Computed values

When GeMoN2S (P3m1) (gap: G0W0) is calculated with the Bethe-Salpeter equation (on r2SCAN's bands), the binding energy of the lowest singlet exciton by the Bethe-Salpeter equation is 0.188 eV, the separation of the first bright exciton from the lowest singlet is 0.000 meV, the separation of the lowest singlet from the first that isn't dark is 0.000 meV, the total oscillator strength of the first bright exciton is 1.63 per nm³ and the best-polarised oscillator strength of the first bright exciton is 2.5 per nm³.

We ran r2SCAN meta-GGA on KNa2TaSe4 (I-42m) and found that its net moment is 0.0 μB/atom.

We ran r2SCAN meta-GGA on GaNNb₃ (Cmcm) and found that its energy of formation is -0.8 eV/atom.

When barium hexaboride (Pm-3m) is calculated with r2SCAN meta-GGA, the plasmonic quality −ε1/ε2 at 555 nm is 0.00, the reflectance at 555 nm is 31 %, the transmittance of daylight through a film 10 nm thick is 55 % and the contrast of the reflectance between polarisations at 555 nm is 0 points.

We ran HSE06 hybrid DFT on F₆MgPb (R-3) and found that its calculated band gap is 5.4 eV.

We ran r2SCAN, averaged at 300 K on GaLiO₄Zn₂ (Pc) and found that its mean hole mass is 2.64 mₑ.

We ran PBEsol with the coupling to phonons on AlLa₂Mg₃ (P6₃/mmc) and found that its Sommerfeld coefficient γ is 27.64 mJ/(mol K²).

When BaPt (P63/mmc) is calculated with GGA-PBEsol, the phonon-limited resistivity at 300 K along the best direction is 29.34 μΩ cm, the ratio of the highest to the lowest resistivity by direction is 1.05, the phonon-limited resistivity at 77 K by Ziman's formula is 6.75 μΩ cm, the rise of the phonon-limited resistivity with temperature at 300 K is 0.34 % per K, the Drude lifetime of the electrons at 300 K is 31.4 fs and the plasma energy in PBEsol is 2.29 eV.

When titanium monotelluride (P4/nmm) is calculated with r2SCAN+rVV10, the net moment is 0.0 μB/atom.

When HNa₃Se (Pm-3m) is calculated with r2SCAN meta-GGA, the mean electron mass is 0.35 m_e.

When CInSc₂ (R-3m) is calculated with r2SCAN meta-GGA, the energy above competing phases is 6 meV/atom and the states at Fermi level is 0.27 per eV per atom.

When BeNi₄Y (P-6m2) is calculated with r2SCAN+rVV10, the calculated band gap is 0.0 eV.

When Ag5Au3S4 (R-3m) is calculated with r2SCAN, of the electrons alone, at long wavelengths, the refractive index is 3.022 and the birefringence is 0.002.

When CaFe2O4-type strontium yttrium oxide is calculated with HSE06 hybrid DFT, the net moment is 0.0 μB/atom.

We ran HSE06 hybrid DFT on lithium nickel oxide (P2₁/c) and found that its largest atomic moment is 0.91 μB, its magnetisation is 0.00 T and its lead of parallel spins over the best other order is -2 meV per magnetic atom.

We ran a calculation of effective masses (r2SCAN on HSE06's structure, without spin-orbit coupling) on AsLi₃Sb₂Zn₃ (Imm2) and found that its hole mass in the lightest direction is 0.12 mₑ, its hole mass in the heaviest direction is 1.50 mₑ, its holes' distance to the next band at their edge is 0.10 eV, its electrons' least distance to the next band, among the states near their edge is 0.95 eV, its holes' least distance to the next band, among the states near their edge is 0.02 eV and its mean mass of the heavier carrier in r2SCAN is 0.25 mₑ.

We ran r2SCAN meta-GGA on BaKSb (P-62m) and found that its mean electron mass is 0.34 m_e.

We ran r2SCAN meta-GGA on Ba₃MoO₇Zn (Cmcm) and found that its energy of formation is -2.6 eV/atom.

When C₂InN₃ (Ama2) is calculated with r2SCAN, of the electrons alone, the birefringence is 0.626 and the refractive index is 2.175.

We ran r2SCAN meta-GGA on AsGa₃P₂ (P3m1) and found that its mean electron mass is 0.28 m_e.

When La₃O₁₂Sb₅ (I-43m) is calculated with r2SCAN meta-GGA, the electronic permittivity is 4.47, the lowest optical vibration at Γ is 51 cm⁻¹, the highest vibration at Γ, with the longitudinal shift is 682 cm⁻¹ and the mean frequency of the polar vibrations is 116 cm⁻¹.

We ran HSE06 hybrid DFT on Cs2SiOTe2 (P21/m) and found that its calculated least direct gap is 3.03 eV.

We ran r2SCAN+rVV10 on calcium zirconium borate (R-3) and found that its density is 3.68 g/cm³, its energy above competing phases is 15 meV/atom and its cohesive energy is 7.00 eV/atom.

When BaHgPSb (P4/nmm) is calculated with r2SCAN+rVV10, for the best-conducting or the mean polarisation, the energy of the lowest plasmon for the best-conducting or the mean polarisation is 12.12 eV.

We ran r2SCAN meta-GGA on H₄V₃Zr (R-3m) (treated as non-magnetic) and found that its energy of formation is -0.3 eV/atom.

We ran r2SCAN+rVV10 on Al₂O₆W (P312) and found that its net moment is 0.0 μB/atom.

When potassium hexachlorotantalate(V) (R-3) is calculated with r2SCAN+rVV10, the energy of formation is -1.8 eV/atom.

When Cu₃KSe₂ (P-3m1) is calculated with r2SCAN+rVV10, the lowest optical vibration is 56 cm⁻¹, the highest vibration at Γ, with the longitudinal shift is 347 cm⁻¹ and the total width of the hyperbolic ranges is 41 cm⁻¹.

When thallium hexafluorosilicate (Fm-3m) is calculated with r2SCAN+rVV10, the energy of formation is -2.9 eV/atom.

When Ni2GaSi3 (P-4m2) is calculated with phonons alone in PBEsol, at 300 K, the mean free path of electrons at 300 K is 21.5 nm.

We ran r2SCAN meta-GGA on MoNTi (P4/nmm) and found that its energy of formation is -1.2 eV/atom.

We ran GGA-PBEsol on BaBiPt (P2₁3) and found that its net moment is 0.0 μB/atom.